DFT results

compound, symmetry, case, functional, remark, result
NiSi, Pnma, "defect pair of interstitial hydrogen and off-center carbon substituting for nickel, MnP structure type, 96 lattice sites, pair separation 3.95 Å, no common host nearest neighbours, C with 4 Si and 1 Ni nearest neighbours, H with 3 Ni and 1 Si", RPBE on rescaled r²SCAN geometries, "not checked against measurements; may include binding to the vacancy beside C; the interaction reaches far, so further shells and periodic images may matter", binding energy (positive for attraction) 0.113 eV
Al, Fm-3m, "Ti_Al-O_i pair, 3.48 Å pair in a 108-site cell, 2 host atoms common to both first shells, O–Al coordination number 4", RPBE on rescaled r²SCAN geometries, "not checked against measurements; the interaction reaches far, so further shells and periodic images may matter", binding energy (positive for attraction) -0.073 eV
single Mn adatom on free-standing pristine monolayer 1H-WSe2 under 2% biaxial tensile strain, -, -, HSE06+rVV10 on r²SCAN+rVV10 geometries, the same calculation in r2SCAN+rVV10 missed its lab check, "binding strength at the deepest site, measured from the isolated atom (positive if bound) -0.05 eV; penetration transition-state energy vs. free atom 0.81 eV"
Ru, P63/mmc, "Al-F pair (Al on Ru's site and F off-centre on a vacant Ru site), 96-site supercell", DFT-r2SCAN, "this method missed its lab check on indium's pairs in Cu and Ag; may include binding to the vacancy beside F; the interaction reaches far, so further shells and periodic images may matter", maximum binding energy among the configurations examined (attraction positive) 0.761 eV
Ir, Fm-3m, "Ti_Ir-H_i pair, supercell with 108 lattice sites", PBEsol on rescaled r²SCAN geometries, not checked against measurements, maximum binding energy among the configurations examined (attraction positive) 0.163 eV
Mo, Im-3m, "interstitial-interstitial C–N complex, supercell: 108 sites, separation: 3.11 Å, shared host neighbors: 2, Mo neighbors: 6 for C, 6 for N", RPBE on rescaled r²SCAN geometries, "not checked against measurements; the interaction reaches far, so further shells and periodic images may matter", binding energy (positive for attraction) 0.276 eV
single Y atom on freestanding h-BN monolayer with a 21.8° tilt grain boundary of pentagon-heptagon (5-7) pairs containing N-N bonds, -, -, rev-vdW-DF2 on r²SCAN+rVV10 geometries, the same calculation in r2SCAN+rVV10 missed its lab check, "binding strength at the deepest site, measured from the isolated atom (positive if bound) 3.72 eV; most favourable site energy, adatom on the perfect sheet taken as zero -3.14 eV"
"one In atom on free-standing monolayer h-BN with a single B vacancy, at 6% biaxial tension", -, -, rev-vdW-DF2 on r²SCAN+rVV10 geometries, the same calculation in r2SCAN+rVV10 missed its lab check, "binding strength at the deepest site, measured from the isolated atom (positive if bound) 6.91 eV; penetration transition-state energy vs. free atom -6.90 eV; most favourable site energy, adatom on the perfect sheet taken as zero -6.55 eV; transition-state energy for passing through the sheet, relative to an adatom on the pristine sheet -6.54 eV"
"Sr adatom on free-standing 1H-MoSe2 monolayer with a MoSe_3 vacancy cut from the upper face, one Mo removed with three of its Se neighbours", -, -, RPBE on r²SCAN+rVV10 geometries, the same calculation in r2SCAN+rVV10 missed its lab check, "binding strength at the deepest site, measured from the isolated atom (positive if bound) 3.19 eV; penetration transition-state energy vs. free atom -1.71 eV; most favourable site energy, adatom on the perfect sheet taken as zero -2.78 eV; transition-state energy for passing through the sheet, relative to an adatom on the pristine sheet -1.30 eV"
one Pb atom on a free-standing trigonal-prismatic (1H) WS2 monolayer missing two adjacent S atoms from its upper face, -, -, rev-vdW-DF2 on r²SCAN+rVV10 geometries, the same calculation in r2SCAN+rVV10 missed its lab check, "binding strength at the deepest site, measured from the isolated atom (positive if bound) 2.93 eV; penetration transition-state energy vs. free atom 3.93 eV; most favourable site energy, adatom on the perfect sheet taken as zero -1.93 eV; transition-state energy for passing through the sheet, relative to an adatom on the pristine sheet 4.92 eV"
one Sr atom on free-standing monolayer InSe with one Se vacancy in the upper face, -, -, rev-vdW-DF2 on r²SCAN+rVV10 geometries, the same calculation in r2SCAN+rVV10 missed its lab check; a lower state that displaces an atom of the sheet isn't counted, "binding strength at the deepest site, measured from the isolated atom (positive if bound) 2.91 eV; most favourable site energy, adatom on the perfect sheet taken as zero -1.29 eV"
Cu, Fm-3m, "Mn_Cu-B_i pair, 2.06 Å pair in a 108-site cell, 4 host atoms common to both first shells, B–Cu coordination number 5", PBEsol on rescaled r²SCAN geometries, not checked against measurements; the lone B has another site of nearly the same energy, binding energy (positive for attraction) 0.184 eV
one H atom on free-standing monolayer h-BN with a four-atom hole (one B and its three neighbours), -, -, r²SCAN+rVV10, barely checked against measurements, "energy released on binding the free atom at its most stable site 1.82 eV; E(adsorbed) − E(sheet) − ½E(H2), deepest site 0.51 eV; energy of the most stable site referenced to the pristine-sheet adatom -1.75 eV"
"In adatom on freestanding 1H-MoS2 (monolayer, ε = 2% biaxial tension) with one S vacancy on each side, nearest to each other", -, -, r²SCAN+rVV10, this method missed its lab check, "binding strength at the deepest site, measured from the isolated atom (positive if bound) 2.69 eV; penetration transition-state energy vs. free atom 0.12 eV; energy relative to bulk In at its deepest site -0.05 eV; transition-state energy of through-layer migration, bulk indium as reference 2.77 eV; most favourable site energy, adatom on the perfect sheet taken as zero -0.97 eV; transition-state energy for passing through the sheet, relative to an adatom on the pristine sheet 1.84 eV"
"one Se atom on free-standing monolayer 1H-MoS2 with two S vacancies, one in each face and as close as they can be", -, -, RPBE-D3(0) on r²SCAN+rVV10 geometries, barely checked against measurements, energy released on binding the free atom at its most stable site 4.76 eV; energy of the most stable site referenced to the pristine-sheet adatom -3.24 eV
"Cs adatom on free-standing 1H-MoSe2 monolayer with a MoSe_6 vacancy, one Mo removed with all six nearest Se", -, -, RPBE on r²SCAN+rVV10 geometries, the same calculation in r2SCAN+rVV10 missed its lab check; the empty opening is metastable, "binding strength at the deepest site, measured from the isolated atom (positive if bound) 3.10 eV; penetration transition-state energy vs. free atom -1.59 eV; most favourable site energy, adatom on the perfect sheet taken as zero -2.10 eV; transition-state energy for passing through the sheet, relative to an adatom on the pristine sheet -0.59 eV"